Simulation summary

Formula  Symmetry  Case  Theory  Remark  Result
amorphous InGaZnO4 surface with 6.9 OH groups per nm²  -  band of the Mo-O stretch of O bonded to Ga and Mo (mixed with the Ga-O stretch of O bonded to Ga and Mo; bend of OH bonded to two Zn; one mode per cell) at the reacting site before the step O-MoO2Cl* + H2O → O-MoO2(OH)* + HCl (earlier: MoO2Cl2 binds at O-H and loses Cl as HCl), simulation cell of 1.2 nm²  rev-vdW-DF2  one small patch, and a learned potential made the glass  mean length of the stretching bonds 1.838 Å
rhombohedral lanthanum aluminate  -  nearest-neighbor Ca_La–Hf_Al pair, lowest formation energy configuration for each q  DD-r2SCAN  rough, as the host's stress is far from linear; the supercell may bias an open shell's anisotropy; not checked against measurements  slope of the formation energy with tensile biaxial strain in the (001) plane (charge +1, Fermi level at the valence band top) -310 meV/%; slope of the formation energy with tensile strain under uniaxial stress along [100] (charge +1, Fermi level at the valence band top, minimum over orientations) -101 meV/%; slope of the formation energy with tensile strain under uniaxial stress along [100] (charge +1, Fermi level at the valence band top, maximum over orientations) -49 meV/%
amorphous InGaZnO_x (In/Ga/Zn molar ratio 5/1/3)  -  Zn atom (neighbours O at 1.95, 1.95 and 2.03 Å; H at 1.63 Å; nearest metal Zn at 2.70 Å; 1.63 Å from the defect) at an O vacancy holding one H (charge +1; as H on metal; the missing O was bonded to 2 In and 2 Zn; nearest metals Zn at 1.9 Å, Zn at 2.0 Å, In at 2.2 Å, In at 2.4 Å and Ga at 3.3 Å)  LAK ΔSCF on r2SCAN geometries  not checked against measurements; a learned potential made the glass; without the cell's charged background, about 0.2 eV higher per unit of positive charge  core-level Zn 2p binding-energy shift (relative to its element's mean in the defect-free film) 0.54 eV
Sb2Te3  -  recoiling Te atom, tetradymite structure, bonded to 3 Sb, 140-atom cell at 0 K, at r2SCAN+rVV10's lattice, kicked about 3° off the line of one of its bonds, away from that neighbour, 86° from pointing at a bonded neighbour, 122° from the c axis, on a line that passes 1.2 Å from the Te atom 3.7 Å ahead, one trajectory after a recoil of 11.9 eV  HSE06 on r2SCAN geometries  not checked against measurements  potential energy over the perfect crystal's (at the trajectory's highest frame) 8.65 eV
Ta at the Σ13 (431)[-111] STGB in fcc Cu  -  one solute per 0.98 nm² of boundary area  r2SCAN  only its sign was checked against measurements  Rice-Wang change in the work of separation per solute atom (negative if embrittling) (solute at its most stable site on either fracture surface) 0.32 eV; change in the work of separation per area (solute at its most stable site on either fracture surface) 0.05 J/m²
hexagonal boron nitride  -  nearest-neighbor O_N–O_N pair, at the measured lattice, charge 0, atom: O with 2 B at 1.38 Å, part of the defect  r2SCAN ΔSCF  such values missed their lab check  core-level O 1s binding-energy shift (relative to O on N's site at charge +1) -3.76 eV; initial-state part of the O 1s shift (relative to O on N's site at charge +1) -3.95 eV; final-state (screening) part of the O 1s shift (relative to O on N's site at charge +1) 0.19 eV
gas-phase dissociative ionization e⁻ + Pd(MeCp)(allyl) → Pd(MeCp) + allyl⁺ + 2 e⁻  -  -  PBE0-D3(BJ)//ωB97X-D3(BJ)  not checked against measurements  thermochemical threshold energy at 0 K 11.14 eV
gaseous AlF3(thf)  -  name: trifluoro(tetrahydrofuran)aluminium  G0W0@ωB97X-D3(BJ)//ωB97X-D3(BJ)  -  binding energy of occupied level 1 (counted from the highest, with levels of like energy grouped) 12.3 eV
amorphous GaZnO_x (Ga/Zn = 1/5)  -  O atom (bonded to 1 Ga and 2 Zn; 3.20 Å from the defect) at an O vacancy with one H 2.1 Å away (charge -1; as H on metal; the missing O was bonded to 1 Ga and 2 Zn; the metals nearest to the vacant site are Ga at 1.4 Å, Zn at 1.7 Å, Zn at 1.7 Å, Zn at 2.9 Å and Ga at 3.2 Å)  r2SCAN  not checked against measurements; a learned potential made the glass; metals trap two of the electrons, and in HSE06 such forms are almost never as stable as charge +1; without the cell's charged background, about 0.2 eV higher per unit of positive charge; with the core hole its sign may differ  initial-state O 1s binding-energy shift (relative to its element's mean in the defect-free film) -0.10 eV; initial-state O 1s binding-energy shift (relative to the same atom without the defect) 0.00 eV
hydroxylated anatase TiO2(001) surface (4.7 terminal OH/nm²)  -  Br atom (in Br2HOTi; bonded to Ti; one of 2 alike) of the adsorbed product of the step O-TiBr3* + H2O → O-TiBr2(OH)* + HBr (earlier: TiBr4 binds at O-H and loses Br as HBr), surface coverage 0.78 nm⁻²  r2SCAN ΔSCF on r2SCAN+rVV10 geometries  not checked against measurements; the real surface's full reconstruction is left out; the product may have lower forms  core-level Br 3d5/2 binding-energy shift (relative to Br bonded to Ti in gaseous TiBr4) -1.77 eV; initial-state part of the Br 3d5/2 shift (relative to Br bonded to Ti in gaseous TiBr4) -0.78 eV; final-state (screening) part of the Br 3d5/2 shift (relative to Br bonded to Ti in gaseous TiBr4) -0.99 eV
beta-silicon nitride  -  Se_N center, -1 charged defect at the 2c N site on the threefold rotation axis  r2SCAN  -  on-site force constant of Se (softest direction) 9.3 eV/Å²; on-site force constant of Se (intermediate direction) 23.0 eV/Å²; on-site force constant of Se (stiffest direction) 27.0 eV/Å²
free-standing (101) slab of tetragonal (P42/nmc) HfO2 with 6 cation layers  -  indexed on a 3.6 × 3.6 × 5.2 Å cell, with 2 H2O taken up on each face, doped with 1 Si for Hf per 45 Å² cell, dopants in the second cation layer at the face with the lower vacuum level before doping  r2SCAN+rVV10  not checked against measurements; sensitive to the arrangement of H; the k-mesh can miss a band edge  ionisation energy (face with the higher vacuum level before doping) 6.93 eV; ionisation energy (face with the lower vacuum level before doping) 6.13 eV; electron affinity (face with the higher vacuum level before doping) 2.90 eV; electron affinity (face with the lower vacuum level before doping) 2.09 eV; computed band gap (counting any surface states) 4.03 eV
reaction Ru(C6H6)(tmm)* → Ru(cyclo[CCHCHCHCHCH])(tmm)* + H* on Ru(0001) precovered with 7.5 CO per nm²  -  1.59 nm² cell, tmm: trimethylenemethane  harmonic transition-state theory on optB88-vdW//rev-vdW-DF2  the same calculation in rev-vdW-DF2 missed its lab check on clean surfaces' barriers; any barrier to entering the layer is left out; may be too fast, as any rise to the separated fragments isn't counted  log10 of the reaction probability per collision from the gas (300 °C, if the layer doesn't block it) 0.0
a 5-atom In cluster on bare β-Mo2N(001)  -  unreacted with the surface  r2SCAN+rVV10  this method missed its lab check; the slab's magnetism may be an artefact  energy of the heaped or upright form less the flat-lying form 0.60 eV
amorphous Al2O3 film on a monolayer of MoS2  -  S atom (bonded to 3 Mo at 2.39 Å; 3.1 Å from the defect's centre; 1.5 Å into the monolayer MoS2 from the interface) at an O dangling bond (backed by two Al) (charge -1; 1.1 Å into the amorphous Al2O3 from the interface) in a stack  PBEsol ΔSCF on HSE06+D3(BJ) geometries  atoms' shifts narrowly missed their lab check; one small model of the interface; includes a wider rearrangement of the stack  core-level S 2p binding-energy shift (relative to the mean line inside the monolayer MoS2 without the defect) -0.27 eV; initial-state part of the S 2p shift (relative to the mean line inside the monolayer MoS2 without the defect) -0.30 eV; final-state (screening) part of the S 2p shift (relative to the mean line inside the monolayer MoS2 without the defect) 0.03 eV
zinc blende indium phosphide  F-43m  nearest-neighbor Be_In–S_P pair, charge 0, C3v symmetry, atom: the defect's Be, with 3 P and 1 S as neighbours  r2SCAN  -  on-site force constant (stiffest axis, with all other atoms held) 6.39 eV/Å²; on-site force constant (middle axis, with all other atoms held) 6.39 eV/Å²; on-site force constant (softest axis, with all other atoms held) 2.52 eV/Å²
hydroxylated (-111) surface of monoclinic ZrO2 with 4.5 bridging OH groups per nm²  -  surface Zr atom (bonded to 6 O and H; 1.6 Å below the adsorbate-free surface's top heavy atom) beside intact adsorbed SiHMe3, surface coverage 0.75 nm⁻²  HSE06 ΔSCF on r2SCAN+rVV10 geometries  its lab check passed, but had no case like this; its calibration, in a metal, may not carry over; less sure for a transition metal in a compound  core-level Zr 3d5/2 binding energy (from the vacuum level of the adsorbate-free surface, calibrated to one measured line) 185.84 eV
a-SiO_x with x = 1.5 (simulation cell: Si44O66)  -  reaction Si-O + HCl → Si-Cl + H-O of one molecule with one Si-O bond, at one 1.63 Å bond picked as typical, with the attacked Si bonded to 3 O and 1 Si, and the leaving O to 2 Si at an angle of 146° to the bond, in the product  r2SCAN+rVV10  the glass is a bond-switching model; the attacked bond doesn't fully break  Bader charge of the attacked Si 2.66 e; Bader charge of the leaving O -1.53 e; Bader charge of the molecule's Cl -0.76 e; Bader charge of the transferred H 0.68 e
F-substituted TiO2-terminated tetragonal SrTiO3(001), initially bare, with 9.9 O per nm² each swapped for 2 F  -  removal of one surface atom as SrF2(g), cell area 1.21 nm²  RPBE//r2SCAN+rVV10  not checked against measurements; a rebuilt layer, which a real surface needn't reach; an upper bound; the slab may be too thin  removal energy (at the easiest site found, with any ligands taken from the surface) 3.74 eV
C diffusion along the coincidence interface of Ir(111) with TiN(001)  -  matched at 16:11 surface cells, rotated by 4.3°, TiN strained by 3.6% and 0.3%  PBEsol  the same calculation in r2SCAN missed its lab check; an idealized interface  energy of the substitutional C above the most stable state of C there 2.08 eV; energy of the interstitial C above the most stable state of C there 0.00 eV
substitutional H on an O site in amorphous indium zinc oxide (In/Zn = 1/5)  -  -  HSE06 (relaxed in HSE06)  a learned potential made the glass; not checked against measurements; leaves out levels buried in the valence band; some of its traps are shallow in r2SCAN, and may ionise in a larger cell  standard deviation over sites of the filled Kohn-Sham defect level (charge -1) 0.33 eV
Ru(dmbd)(CO)3 adsorbed on Al/Ru-terminated RuAl(110)  -  dmbd: 2,3-dimethylbutadiene  r2SCAN+rVV10//rev-vdW-DF2  the same calculation in rev-vdW-DF2 missed its lab check; some starts fell apart, so it may be short-lived; the slab's lower magnetic state isn't used  adsorption energy (negative if bound) -3.58 eV; formation energy (against Ru(s), CH4(g), H2O(g) and H2(g)) 9.06 eV
cubic Y2O3  Ia-3  Al on Y's site next to interstitial H, charge +2, spin 1/2, on the Y site with 6 O at a mean 2.28 Å, about C1 symmetry, nucleus: O with 1 Al at 1.82 Å and 3 Y at 2.37 to 2.60 Å, 2.83 Å from the atom with the most spin  PBEsol on HSE06 geometries  -  isotropic ¹⁷O hyperfine coupling a -5.55 MHz; axial ¹⁷O hyperfine coupling b (A∥ = a + 2b) -13.7 MHz; quadrupole coupling eQVzz/h of ¹⁷O -2.01 MHz; net spin on the atom (in its Voronoi cell) 0.090 electrons
adsorbed AlH(CH3)2 on CoAl(110) (mixed Al/Co termination, Al precoverage 14.3 nm⁻²)  -  A = 0.91 nm²  rev-vdW-DF2  it may split as it lands  work function change on adsorption -0.22 eV; highest harmonic wavenumber of the adsorbate 3008 cm-1
gaseous GaMe3(thf)⁻  -  doublet, in loosely held pieces, anion of: trimethyl(tetrahydrofuran)gallium  ωB97X-D3(BJ)  the ion is at best metastable  zero-point energy 6.088 eV
C2H5 adsorbed on (111)-oriented iridium after prior adsorption of 1.9 C₅H₅ groups per nm²  -  A = 1.61 nm²  r2SCAN+rVV10//rev-vdW-DF2  the same calculation in rev-vdW-DF2 missed its lab check on clean surfaces; the layer has a lower arrangement that the search missed; the clean surface's cell may differ in width  change in adsorption energy from the clean surface (positive if weaker) 0.00 eV
zinc-blende ZnSe  F-43m  interstitial Ar  DD-RSH-CAM  the carriers may be the host's own; a lower state may be missing; this method missed its lab check  transition level above valence band (+2/0) 0.91 eV; transition level below conduction band (+2/0) 2.17 eV
hydrolysis of Si(OSiH3)3–OH (a cluster mimicking SiO2) at the Si–O bond promoted by H2SO4(aq)  -  3 extra explicit H2O, [preassociated etchant] = 1 M, associative mechanism  r2SCAN-D4/SMD//B3LYP-D4  this method missed its lab check  Gibbs energy of the reactant complex relative to the separated reactants (25 °C) 18.4 kJ/mol; Gibbs energy of the first transition state relative to the separated reactants (Si-O forms and H transfer, 25 °C) 74.6 kJ/mol; Gibbs energy of the intermediate relative to the separated reactants (adduct, 25 °C) 68.5 kJ/mol; Gibbs energy of the second transition state relative to the separated reactants (Si-O breaks and H transfer, 25 °C) 75.6 kJ/mol; Gibbs energy of the product complex relative to the separated reactants (25 °C) 17.4 kJ/mol
the second transition state in the aqueous cleavage of the Hf-N bond of HfF3-NHHf(OH)3 (a cluster model of the oxidised surface of a nitride of Hf) by HF  -  3 further explicit waters, etchant at 1 mol/L, a path on which the metal first binds the new group; at this point: Hf-N breaks  B3LYP-D4/C-PCM  -  Hf-N distance (bond to the leaving group) 3.480 Å; magnitude of the imaginary frequency 54 cm-1
the aqueous equilibrium [RhCl3(H2O)3] + Cl⁻ ⇌ [RhCl4(H2O)2]⁻ + H2O  -  -  ωB97M-V/SMD//B3LYP-D4 with 12 explicit outer waters plus a DLPNO-CCSD(T) correction found without them  the same calculation in ωB97M-V/SMD missed its lab check; the method's mean absolute error on like measurements is 2.3 log units  log10 of the binding constant at 25 °C -0.5
B1 magnesium oxide  -  nearest-neighbor Ga_Mg–Sc_Mg pair, charge +1, spin 1/2, about C2v symmetry, nucleus: O with 4 Mg at 2.02 to 2.14 Å and 1 Sc at 2.10 Å, 2.36 Å from the atom with the most spin, mean of 2 alike  HSE06  this charge is never the stable one  principal ¹⁷O hyperfine value (smallest in size) -112 MHz; principal ¹⁷O hyperfine value (middle in size) -112 MHz; principal ¹⁷O hyperfine value (largest in size) -152 MHz; core-polarization part of the isotropic ¹⁷O hyperfine coupling 8.94 MHz
the gas-phase dissociative ionization e⁻ + SnMe3(NCO) → SnMe3⁺ + NCO + 2 e⁻  -  -  CCSD(T)//ωB97X-D3(BJ)  not checked against measurements  thermochemical threshold energy at 0 K 10.64 eV